CH3NH* dissociation to CH3* + NH* on β-Mo2N(001) (Mo/N termination) was studied in r²SCAN+rVV10//rev-vdW-DF2 (remark: not checked against measurements), where its energy change of the surface reaction, each species adsorbed on its own equals -0.48 eV.
In on Hf's site next to a vacancy of O in monoclinic HfO2 (space group P21/c) (on the O site with 3 Hf neighbours at a mean 2.08 Å, net spin 0 μB at charge -1 and 1 μB at charge -2) was studied in r2SCAN (remark: one charge would lose its carrier to a band; this method missed its lab check), where its transition level ε(-/2-) measured from the VBM equals 4.64 eV and its transition level ε(-/2-) measured down from the CBM equals -0.05 eV.
Within CCSD(T)//PBE0-D3(BJ), the gas-phase reaction La(iPr)3 → LaH(iPr)2 + propene (remark: not checked against measurements) is found to have a ΔH_298K for the reaction of 108.2 kJ/mol.
Within ωB97M-V//ωB97X-D3(BJ), the gas-phase dissociative electron attachment e⁻ + ZrF(NMe2)2 → ZrF(NMe2) + NMe2⁻ (remark: not checked against measurements; a ground state's spin is unsure) is found to have a thermochemical threshold at 0 K of 3.60 eV.
Within transition-state theory with Eckart tunneling on ωB97M-V//ωB97X-D3(BJ), gas-phase ligand exchange between TiF4 and SiH2Cl2 to form TiClF3 and SiH2ClF (remark: not checked against measurements) is found to have a log₁₀[k_∞(100 °C)/(cm³ molec⁻¹ s⁻¹)] of -23.2, a log₁₀[k_∞(200 °C)/(cm³ molec⁻¹ s⁻¹)] of -21.3, a log₁₀[k_∞(300 °C)/(cm³ molec⁻¹ s⁻¹)] of -20.0 and a log₁₀[k_∞(400 °C)/(cm³ molec⁻¹ s⁻¹)] of -19.1.
Arsenic at an interstitial site in 4H-SiC was studied in HSE06 (remark: a lower state may be missing; the guest may have taken a host atom's site; this method missed its lab check on levels), where its zero-phonon transition energy for electron capture by the q = +2 defect equals 1.78 eV, its reorganisation energy λ for electron capture by a centre of charge +2 equals 0.57 eV, its mean phonon energy E_ph for capture of an electron by the +2 charge state equals 76 meV, its lower bound on the HR factor for electron capture at charge +2 equals 7.5, its classical NMP barrier (e⁻ capture, initial charge state +2) equals 0.64 eV and its peak emission energy E_em for electron capture at charge +2 (if radiative) equals 1.21 eV.
Within r²SCAN+rVV10, the removal of one surface atom as AgI(g) on initially bare Ag(111), after adsorbing 3.5 I per nm² (0.86 nm² cell) (remark: not checked against measurements; an upper bound) is found to have a minimum removal energy over the sites sampled, any ligands coming from the surface of 3.93 eV.
Within r²SCAN+rVV10, a Si dangling bond back-bonded to three Si atoms near the SiO2/Si(001) interface (model 3) (0.8 Å into the Si from interface 2, total charge 0, reaction: Si• + H2 → Si-H + H) (remark: one path at one site in one model; the end was held apart, and is no minimum; the same calculation in HSE06 missed its lab check) is found to have a ΔE_rxn of 1.07 eV.
Within r²SCAN molecular dynamics, the recoil ejection of O from the surface of bare α-Al2O3(0001) (kick along the outward normal to the O atom, which has 3 O-Al bonds to the surface and lies 0.14 Å below the highest atom, 1.37 nm² cell at 0 K, one trajectory after a recoil of 14.14 eV) is found to have a magnetization integrated over the atomic spheres of the O at 4.19 fs of 0.00 Bohr magnetons, a magnetization integrated over the atomic spheres of the O at 8.7 fs of 0.00 Bohr magnetons, a magnetization integrated over the atomic spheres of the O at 12.9 fs of 0.00 Bohr magnetons, a magnetization integrated over the atomic spheres of the O at 18.65 fs of 0.60 Bohr magnetons, a magnetization integrated over the atomic spheres of the O at 25.05 fs of 1.01 Bohr magnetons and a magnetization integrated over the atomic spheres of the O at 32 fs of 1.07 Bohr magnetons.
Within harmonic transition-state theory on r²SCAN+rVV10//rev-vdW-DF2, WO2Cl2(a) + BH2(a) → WO2Cl(a) + BH2Cl(a) on a W(110) surface (remark: the same calculation in rev-vdW-DF2 missed its lab check on barriers; an earlier saddle may be higher) is found to have a log10(k_rev/s⁻¹) at 300 °C, per site at unit coverages of 8.2.
MoOCl3 adsorbed on the O-precovered (12.1 nm⁻²), Si-terminated (112) surface of tetragonal MoSi2 (1.24 nm² cell) was studied in rev-vdW-DF2 (remark: this method missed its lab check on clean surfaces; the surface itself rearranges; it may split as it lands; the layer has a lower arrangement that the search missed; may include a further rebuilding of the surface), where its energy of adsorption (negative = exothermic) equals -0.61 eV.
Within PBE0-D3(BJ)//ωB97X-D3(BJ), the gas-phase dissociation Si(OMe)3(OAc) → Si(OMe)3 + OAc (remark: not checked against measurements) is found to have a bond strength (BDE, 0 K) of 5.10 eV.
Within optB88-vdW//rev-vdW-DF2, Al(CH3)3Br(a) → Al(CH3)3(a) + Br(a) on the Mo(110) facet (remark: this method puts whole depositions too far uphill; an adsorbate has partly split; a pose with a barely broken bond is lower) is found to have an energy change of the surface reaction, each species adsorbed on its own of -1.08 eV.
the gas-phase reaction e + ReF → F⁺ + Re + 2e was studied in PBE0-D3(BJ)//ωB97X-D3(BJ) (remark: not checked against measurements; includes a large, rough spin-orbit shift; a ground state's spin is unsure), where its thermochemical threshold at 0 K equals 21.90 eV.
Within rev-vdW-DF2, CH2C(O)O adsorbed on Ir(211) (remark: this method missed its lab check) is found to have a formation energy taking CH4(g), H2O(g) and H2(g) as reference states of 1.74 eV.
Within LAK on r²SCAN geometries, a Ga atom (bonded to 4 O at 1.82 to 1.93 Å) in amorphous Ga-Zn oxide (Ga:Zn = 1:1) (defect-free, quenched sample 1) (remark: such values missed their lab check; a learned potential made the glass) is found to have a C_Q(⁷¹Ga) of -23.1 MHz.
The reaction SiH3CH3(g) → SiH3* + CH3* (dissociative adsorption) at the two atoms of one dimer (bare Si and bare Si) on otherwise H-covered Si(001)-2×1 (2.36 nm² cell) was studied in transition-state theory on rev-vdW-DF2//r²SCAN+rVV10 (remark: r2SCAN+rVV10 missed its lab check on barriers), where its lg(k/s⁻¹), adsorbed state → TS, at 800 °C equals 6.8 and its lg(k/s⁻¹), adsorbed state → TS, at 1000 °C equals 7.7.
Within r2SCAN, a Ga atom (bonded to 4 O; 2.76 Å from the defect) at an O vacancy holding two H (charge 0; as two H on metals; the missing O was bonded to 1 In, 1 Ga and 1 Zn; nearest metals Zn at 1.5 Å, Ga at 2.0 Å, In at 2.2 Å, Ga at 2.8 Å and Zn at 3.7 Å) in amorphous In-Ga-Zn oxide (In:Ga:Zn = 2:1:1) (remark: such values missed their lab check; a learned potential made the glass) is found to have a C_Q(⁷¹Ga) of 22.5 MHz and a η_Q of 0.70.
Within ωB97M-V/SMD//B3LYP-D4, the Si(GeH3)(SiH3)(OH)-H + H2O2 reaction (aqueous Si-H oxidation, cluster model of SiGe) (3 further explicit waters, etchant at 1 mol/L, multistep oxidation) (remark: this method missed its lab check) is found to have an electronic energy of the pre-reaction complex with respect to the separated reactants of -37.0 kJ/mol, an E_el(TS1) − E_el(separated reactants) for Si–O bond formation with H transfer of 20.6 kJ/mol, an electronic energy ΔE of the addition intermediate referenced to the free reactants of 16.2 kJ/mol, an electronic energy of the second transition state relative to the separated reactants (H-O forms, Si-H breaks, O-O breaks and H transfer) of 67.8 kJ/mol and a relative electronic energy of the product complex (separated reactants set to zero) of -482.4 kJ/mol.
Vacancy-mediated nickel diffusion in TaN (space group P-6m2, #187) (on Ta's site, paired with a vacancy of Ta) was studied in r2SCAN (remark: this method missed its lab check; a lower path may be missing), where its diffusion activation energy at constant vacancy concentration equals 2.33 eV.
Within ωB97M-V/SMD//B3LYP-D4, the aqueous oxidation of the Ge-Si bond of GeH2(SiH3)-SiH3 (a cluster model of SiGe) by HOCl (3 further explicit waters, etchant at 1 mol/L, one-step oxidation) (remark: this method missed its lab check) is found to have an electronic energy of the pre-reaction complex with respect to the separated reactants of -21.0 kJ/mol, an electronic energy of the transition state relative to the separated reactants (Ge-O forms, Si-O forms, Ge-Si breaks, O-Cl breaks and H transfer) of 48.3 kJ/mol and a relative electronic energy of the product complex (separated reactants set to zero) of -394.1 kJ/mol.
Within PBEsol on r²SCAN geometries, an added Al atom in a-Zr41Si11N48 (relaxed from the largest voids, mean over sites) (remark: the same calculation in r2SCAN missed its lab check; a learned potential made the glass; the glass settled further at some sites; single hops understate the barrier to diffusion) is found to have an E_m of the easiest single hop of 1.41 eV and a saddle-point solution energy of the lowest-barrier hop vs. bulk Al of 1.05 eV.
Within PBEsol on r²SCAN geometries, the γ-line for a rigid shift of 1/2[1-10] on the (110) plane of Ge (space group Fd-3m, #227) (remark: not checked against measurements) is found to have an unstable stacking-fault energy, relaxed only along the normal of 1282 mJ/m².
a free-standing (111) film of 5 cation layers cut from polar orthorhombic (Pca21) Hf0.5Zr0.5O2 (polar axis c, Hf and Zr in alternate planes, with 2 × (O replaced by NH) on each face per 45 Å² cell) was studied in r²SCAN+rVV10 (remark: not checked against measurements; sensitive to the arrangement of H; the k-mesh can miss a band edge), where its electron affinity from the bulk CBM at the positive polar surface equals 0.88 eV and its electron affinity of the P− face measured from the bulk E_C equals 2.37 eV.